According to r2SCAN+rVV10, the neutral H interstitial in tetragonal Mo2PbCaO8 in I-4, No. 82 (cell size N_atoms = 24) has a M_tot per cell of 1 μ_B and a largest local spin magnetic moment μ_spin of 0.413 μ_B.